DFT results

r2SCAN (VASP) run on InP [F-43m], interstitial helium at an intrinsic stacking fault on the (111) plane, defect charge 0, most favorable bulk site taken as zero (remark: not checked against measurements) finished: relative defect energy ΔE at a site with 1 indium and 1 phosphorus neighbours, 1.7 Å from the fault mid-plane on the anion-face side = 0.600 eV, relative defect energy ΔE at a site with 3 indium and 3 phosphorus neighbours, 1.8 Å from the fault mid-plane on the anion-face side = -0.170 eV, E_site (4.7 Å from the fault midplane toward the cation face, neighbors: 4 In) = 0.004 eV, defect site energy at a distance of 11.6 Å from the central plane of the fault in the anion-face direction (coordination: 4 P) = 0.095 eV, E_site (12.4 Å from the fault midplane toward the cation face, neighbors: 4 P) = 0.095 eV